DFT results

[DFT (r2SCAN)] a-InGaZnO₄ model prepared by cooling at 3 K/ps, O atom (bonded to 1 In and 2 Ga; 3.57 Å from the defect) at an O vacancy holding one H (charge +1; as H on metal; the missing O was bonded to 1 In and 2 Ga; nearest metals Ga at 1.5 Å, Ga at 2.0 Å, In at 2.5 Å, In at 3.2 Å and Ga at 3.6 Å) (remark: such values missed their lab check; a learned potential made the glass; includes a lasting rearrangement of the glass): ¹⁷O C_Q = 4.83 MHz, asymmetry parameter η of the electric field gradient tensor = 0.41
[HSE06 on r²SCAN geometries] amorphous mixed oxide of indium, gallium and zinc in the atomic proportions 5:1:6, O atom (bonded to 1 In, 2 Ga and 1 Zn; to 2 Ga and 1 Zn without the defect; 3.98 Å from the defect) at an O vacancy holding two H (charge +2; as one H on metal and a hydroxyl; the missing O was bonded to 3 In; nearest metals In at 2.0 Å, In at 2.3 Å, In at 2.6 Å, In at 2.9 Å and In at 3.3 Å) (remark: such values missed their lab check; a learned potential made the glass): ¹⁷O C_Q = 4.56 MHz
[HSE06 on r²SCAN geometries] amorphous mixed oxide of indium, gallium and zinc in the atomic proportions 5:1:3, O atom (bonded to 2 In and 2 Zn; 3.83 Å from the defect) at interstitial H (charge -1; as a hydroxyl; nearest metals Zn at 2.4 Å, Ga at 2.5 Å, In at 2.6 Å, In at 2.7 Å and In at 2.8 Å) (remark: such values missed their lab check; a learned potential made the glass; metals trap two of the electrons, and in HSE06 such forms are almost never as stable as charge +1): ¹⁷O C_Q = 1.92 MHz
[DFT (r2SCAN)] amorphous mixed oxide of indium, gallium and zinc in the atomic proportions 3:1:2, O atom (bonded to 3 In and 1 Zn at 2.10 to 2.49 Å), non-defective cell, melt-quench realization 3 (remark: such values missed their lab check; a learned potential made the glass): ¹⁷O C_Q = 3.82 MHz, asymmetry parameter η of the electric field gradient tensor = 0.77
[DFT (r2SCAN)] amorphous In-Ga-Zn oxide (In:Ga:Zn = 2:1:1), O atom (neighbours Zn at 1.92 Å (which has 4 O), Zn at 1.95 Å (4 O), In at 2.15 Å (6 O), Ga at 2.19 Å (5 O); 3.09 Å from the defect) at an O vacancy holding one H (charge +1; as H on metal; the missing O was bonded to 1 Ga and 2 Zn; nearest metals Ga at 1.9 Å, Zn at 2.0 Å, Zn at 2.8 Å, Zn at 3.0 Å and Zn at 3.3 Å) (remark: such values missed their lab check; a learned potential made the glass): ¹⁷O C_Q = 2.02 MHz, asymmetry parameter η of the electric field gradient tensor = 0.72